DFT results

## trigonal Pb4Si7C (P3m1)
PBEsol results
volume: 24 Å³ per atom